{"compound": "Nb4SiC2", "space_group": "Cmcm", "method": "r2SCAN meta-GGA", "net magnetization [μ_B/atom]": 0.00}
{"compound": "La2(O2)3", "space_group": "R-3c", "method": "r2SCAN meta-GGA", "net magnetization [μ_B/atom]": 0.00}
{"compound": "SnS", "space_group": "Pnma", "method": "HSE06+D3", "net magnetization [μ_B/atom]": 0.00}
{"compound": "WB2S4", "space_group": "P-6", "method": "r2SCAN+rVV10", "net magnetization [μ_B/atom]": 0.00}
{"compound": "KLa4Ti12Bi18", "space_group": "Cmmm", "method": "r2SCAN+rVV10", "remark": "the magnetic order is undecided", "net magnetization [μ_B/atom]": 0.03}
{"compound": "V2WAu2C2", "space_group": "P63/mmc", "method": "r2SCAN meta-GGA", "remark": "the magnetic order is undecided", "net magnetization [μ_B/atom]": 0.00}
{"compound": "Li2Ga2SiTe2S4", "space_group": "I-42d", "method": "r2SCAN meta-GGA", "net magnetization [μ_B/atom]": 0.00}
{"compound": "IrSiTe3", "space_group": "P-31m", "method": "r2SCAN+rVV10", "net magnetization [μ_B/atom]": 0.00}